According to LDA, CsHSe in P21/m, #11 has an atomic volume of 29.6 Å³/atom.